Within PBEsol + Landauer transport, the N-terminated rock-salt TaN(111) / MnP-type NiSi(010) junction (from bottom to top, interface supercell of 10:3 surface cells, strain no more than 1.7%, close-packed rows 7° off those of the crystal before) (remark: the same calculation in r2SCAN missed its lab check on sharp joins of pure metals; an idealized interface; a form of nearly equal energy has another resistance; a layer is distorted or partly rebuilt) is found to have a specific resistance of 4.23 fΩ m², a mean electron reflection probability (incident from the upper NiSi) of 67.0 % and a Landauer conductance per area of 0.1842 ×10¹⁵ S/m².
the fcc Ir(111)/H/fcc Ir(111) junction with 3.5 H atoms per nm² (from bottom to top, no twist between close-packed directions, aligned leads) was studied in r2SCAN + Landauer transport (remark: this method missed its lab check on sharp joins of pure metals; an idealized interface), where its specific resistance equals 0.157 fΩ m², its mean electron reflection probability equals 22.9 % and its Landauer conductance per area equals 1.461 ×10¹⁵ S/m².
Within LAK + Landauer transport, the N-terminated rock-salt TaN(111) / fcc Al(111) junction (listed from the bottom up, matched at 13:16 surface cells, strained by up to 0.4%, each crystal's close-packed rows turned from the last one's by 14°) (remark: the same calculation in r2SCAN missed its lab check on sharp joins of pure metals; an idealized interface; a layer is distorted or partly rebuilt) is found to have a specific resistance of 5.13 fΩ m² and a Landauer conductance per area of 0.1727 ×10¹⁵ S/m².
Within PBEsol + Landauer transport, the Σ21 (111) twist grain boundary in fcc Ag (remark: the same calculation in r2SCAN missed its lab check) is found to have a specific resistance of 0.0997 fΩ m², a mean electron reflection probability of 7.91 % and a Landauer conductance per area of 0.7933 ×10¹⁵ S/m².
Within PBEsol + Landauer transport, the bcc Mo(001) / Cu-terminated θ-CuAl2(001) junction (from bottom to top, interface supercell of 4:1 surface cells, strain no more than 2.5%, close-packed rows 45° off those of the crystal before) (remark: the same calculation in r2SCAN missed its lab check on sharp joins of pure metals; an idealized interface; a layer is distorted or partly rebuilt; a lower structure may exist) is found to have a specific resistance of 3.74 fΩ m², a mean electron reflection probability (incident from the lower Mo) of 83.6 %, a mean electron reflection probability (incident from the upper CuAl2) of 80.0 % and a Landauer conductance per area of 0.2190 ×10¹⁵ S/m².
Within PBEsol + spin-orbit coupling + Landauer transport, the N-terminated rock-salt TaN(111) / hcp Ru(0001) junction (listed from the bottom up, matched at 3:4 surface cells, strained by up to 0.2%, each crystal's close-packed rows turned from the last one's by 30°) (remark: the same calculation in r2SCAN missed its lab check on sharp joins of pure metals; an idealized interface; a layer is distorted or partly rebuilt) is found to have a specific resistance of 5.41 fΩ m², a mean electron reflection probability (incident from the lower TaN) of 89.5 %, a mean electron reflection probability (incident from the upper Ru) of 90.0 % and a Landauer conductance per area of 0.1659 ×10¹⁵ S/m².